{"formula": "α-cristobalite SiO2(101) with 4.9 single silanols per nm²", "case": "C atom (bonded to 3 H and C; one of 4 alike) of intact adsorbed Zr(OEt)4, coverage 0.61 per nm²", "xc": "r²SCAN ΔSCF on r²SCAN+rVV10 geometries", "remark": "not checked against measurements", "core-level C 1s binding-energy shift (relative to C bonded to 3 H and C in gaseous Zr(OEt)4) [eV]": -0.16, "initial-state part of the C 1s shift (relative to C bonded to 3 H and C in gaseous Zr(OEt)4) [eV]": 0.37, "final-state (screening) part of the C 1s shift (relative to C bonded to 3 H and C in gaseous Zr(OEt)4) [eV]": -0.53}
{"formula": "bare Cu(111)", "case": "C atom (bonded to O and 3 C; one of 4 alike) of intact adsorbed Hf(OtBu)4, coverage 0.67 per nm²", "xc": "r²SCAN ΔSCF on r²SCAN+rVV10 geometries", "remark": "not checked against measurements; a charge-transfer final state, so the main line may lie higher", "core-level C 1s binding-energy shift (relative to C bonded to O and 3 C in gaseous Hf(OtBu)4, after adding the adsorbate-free surface's work function) [eV]": -0.20, "final-state (screening) part of the C 1s shift (relative to C bonded to O and 3 C in gaseous Hf(OtBu)4, after adding the adsorbate-free surface's work function) [eV]": -1.38}
{"formula": "(10-10) face of beta-Si3N4 bearing 4.5 NH2 and 4.5 NH species per square nanometre", "case": "B atom (bonded to 3 Cl, and to N of the surface) of intact adsorbed BCl3, 0.76 nm⁻² coverage", "xc": "r²SCAN+rVV10", "smallest bonded B–Cl distance [angstrom]": 1.85, "maximum bond distance r_max(B–Cl) [angstrom]": 1.87, "length of the B-N bond to the substrate [angstrom]": 1.58, "height z (z = 0 at the top heavy atom of the adsorbate-free surface) [angstrom]": 1.1}
{"formula": "In-Zn-O in the amorphous phase (In:Zn at. ratio 1:3)", "case": "In atom (bonded to 5 O; to 4 O without the defect; 3.93 Å from the defect) at interstitial H (charge -1; as H on metal; nearest metals Zn at 1.6 Å, Zn at 1.7 Å, Zn at 2.8 Å, Zn at 3.1 Å and Zn at 3.2 Å)", "xc": "LAK on r²SCAN geometries", "remark": "such values missed their lab check, which had only other elements; a learned potential made the glass; usually not the lowest form at this charge; includes a lasting rearrangement of the glass", "quadrupole coupling constant C_Q of ¹¹⁵In [MHz]": -213}
{"formula": "pristine (0001) surface of hexagonal La2O3", "case": "ordered monolayer of the phosphonic acid C10H6F17O3P (R-PO(OH)2 → RPO3H* + H*, R = 1H,1H,2H,2H-perfluorodecyl, H* on a surface anion), surface density 3.74 molecules per nm², 2 in each cell", "xc": "r²SCAN+rVV10 on rev-vdW-DF2 geometries", "remark": "this kind of calculation missed its lab check; such changes were mostly too negative; protons moved, so the layer isn't quite the equation's product; includes a rearrangement of the surface", "ΔWF upon coating (vacuum-level offset, band bending not included) [eV]": 1.96}
{"formula": "C", "sg": "Fd-3m", "case": "Te on C's site, charge +1, 1 unpaired electron, no free-carrier scattering, 1e20 defects/cm³", "xc": "HSE06 (partly with r²SCAN force constants) + T-matrix and Boltzmann transport", "remark": "the same calculation in r2SCAN missed its lab check on dopants that give free carriers; leaves out scattering by the defect's spin or reorientation; from a small supercell, whose images affect the defect strongly", "thermal conductivity (lattice part, 200 K) [W/mK]": 390, "thermal conductivity (lattice part, 400 K) [W/mK]": 346, "thermal conductivity (lattice part, 600 K) [W/mK]": 344}
{"formula": "InP", "sg": "F-43m", "case": "Cu interstitial at the In core of the perfect 60° dislocation, Burgers vector 1/2⟨110⟩, line along ⟨110⟩, glide plane (111), core structure: glide set, with a 5/7 ring and a single period, one defect per 16.7 Å of line", "xc": "r2SCAN meta-GGA", "remark": "this method missed its lab check in Si; includes the potential of a charged line, which depends on the cell", "binding energy to the dislocation (positive = attractive) at a Fermi level 0.22 eV above the VBM [eV]": 0.11, "binding energy to the dislocation (positive = attractive) at a Fermi level 0.89 eV above the VBM [eV]": 0.57}
{"formula": "amorphous Nb2O5", "case": "reaction Nb-O + H2 → Nb-H + H-O of one molecule with one Nb-O bond, at one 1.89 Å bond picked as typical, with the attacked Nb bonded to 7 O, and the leaving O to 2 Nb at an angle of 139° to the bond, with the molecule beside it, before it reacts", "xc": "r²SCAN+rVV10", "remark": "a learned potential made the glass", "internuclear distance r between the attacked niobium and the leaving oxygen [angstrom]": 1.90, "interatomic distance from the attacked Nb center to the attacking H of the reacting molecule [angstrom]": 4.06, "interatomic distance between the reacting molecule's attacking H and the migrating H [angstrom]": 0.75, "O···H distance (leaving atom to transferred atom) [angstrom]": 2.99}
{"formula": "In-Ga-Zn oxide (amorphous, 1:2:1 metal atomic ratio)", "case": "O atom (bonded to 3 Ga; 3.45 Å from the defect) at interstitial H (charge +1; as a hydroxyl; nearest metals Ga at 2.5 Å, In at 2.7 Å, In at 3.0 Å, Zn at 3.0 Å and Ga at 3.1 Å)", "xc": "HSE06 on r²SCAN geometries", "remark": "such values missed their lab check; a learned potential made the glass", "¹⁷O quadrupolar coupling constant C_Q [MHz]": 4.99}
{"formula": "Zn(OH)(H2O)2-TeH + Br2 reaction in water (Zn–Te bond oxidation, cluster model of ZnTe)", "case": "stepwise oxidation mechanism, 3 additional explicit waters, etchant concentration 1 mol/L", "xc": "LC-ωPBE-D3(BJ)/SMD//B3LYP-D4", "remark": "this method missed its lab check; includes the metal's uptake of water; the metal may hold too few waters", "Gibbs free energy of the reactant complex relative to the separated reactants at 25 °C [kJ mol⁻¹]": 8.7, "free energy of the Te–Br bond-forming transition state TS1 relative to the isolated reactants at 25 °C [kJ mol⁻¹]": 12.6, "Gibbs energy of the first intermediate relative to the separated reactants, with the bond whole and no new group other than water on the metal, 25 °C [kJ mol⁻¹]": -82.6, "ΔG_rel of the 2nd intermediate vs. free reactants (intact bond, cleaved oxidant, only water or nothing newly bound to the metal), 25 °C [kJ mol⁻¹]": -124.0, "Gibbs energy of the third intermediate relative to the separated reactants (with the bond whole and no new group other than water on the metal after the oxidant has split, 25 °C) [kJ/mol]": -167.9}
{"formula": "amorphous In-Zn oxide (In:Zn = 2:1)", "case": "O atom (bonded to 2 In and 1 Zn at 1.94 to 2.10 Å), defect-free, quenched sample 3", "xc": "LAK on r²SCAN geometries", "remark": "such values missed their lab check; a learned potential made the glass", "¹⁷O quadrupolar coupling constant C_Q [MHz]": 4.74}
{"formula": "reaction Al(CH3)2Cl* → Al(CH3)Cl* + CH3* on Al-terminated γ-TiAl(110) precovered with 7.3 Br per nm²", "case": "slab area 1.37 × 10⁻¹⁴ cm² per cell", "xc": "RPBE//rev-vdW-DF2", "remark": "the layer has a lower arrangement that the search missed; the barrier may be too high, as the path starts above the reactants' lowest state; the surface itself rearranges; may include a further rebuilding of the surface; any barrier to entering the layer is left out", "E_TS relative to the gas-phase reactant [eV]": 1.16}
{"formula": "β-Ga2O3", "case": "Re_Ga center, 6-fold O-coordinated Ga site, mean distance 2.00 Å, total magnetic moment 0 μB for q = +4 and 1 μB for q = +3, metastable configuration for q = +4", "xc": "DD-r²SCAN", "mass-weighted structural difference ΔQ = (Σ m_i ΔR_i²)^½ between charge states +4 and +3 [amu^½ Å]": 3.11, "maximum ionic displacement between the +4 and +3 charge states [angstrom]": 0.24}
{"formula": "the gas-phase protolysis Ta(N(CH3)2)5 + CH3CH(CH3)OH → Ta(CH3CH(CH3)O)(N(CH3)2)4 + HN(CH3)2", "xc": "ωB97M-V//ωB97X-D3(BJ)", "remark": "this method missed its lab check on transition metals' reaction enthalpies", "enthalpy change from reactants to products at 298 K [kJ mol⁻¹]": -68.0, "Gibbs free energy of reaction at 100 °C and 1 bar [kJ mol⁻¹]": -67.7, "Gibbs free energy of reaction at 200 °C and 1 bar [kJ mol⁻¹]": -66.6, "Gibbs free energy of reaction at 300 °C and 1 bar [kJ mol⁻¹]": -65.2, "Gibbs free energy of reaction at 400 °C and 1 bar [kJ mol⁻¹]": -63.6}
{"formula": "one adsorbed palladium atom at a step with a triangular microfacet (B type) on the (111) surface of iridium", "xc": "RPBE", "remark": "the same calculation in r2SCAN+rVV10 missed its lab check on metal adatoms", "step-foot adsorption energy, E_ads = E(slab+atom) − E(slab) − E(atom) [eV]": -3.488}
{"formula": "freestanding Hf0.5Zr0.5O2 membrane with (001) faces and 8 cation layers, derived from the tetragonal P42/nmc polymorph", "case": "indices based on a 3.6 × 3.6 × 5.2 Å unit cell, layered Hf/Zr ordering, 2 adsorbed H2O per face, 26 Å² surface cell", "xc": "r²SCAN+rVV10", "remark": "not checked against measurements; it may have no barrier to the lower form; sensitive to the arrangement of H; only metastable", "mean d(M–O_3c) on the higher-E_vac face [angstrom]": 2.12, "average Bader charge of O bonded to 3 cations at the surface with the higher vacuum level [e]": -1.33, "mean d(M–O_4c) on the higher-E_vac face [angstrom]": 2.19, "average Bader charge of O bonded to 4 cations at the surface with the higher vacuum level [e]": -1.33, "mean d(cation–OH) for OH bonded to 2 cations on the face with higher E_vac [angstrom]": 2.21, "mean QTAIM charge of OH bonded to 2 cations at the surface with the higher vacuum energy level [e]": -0.68}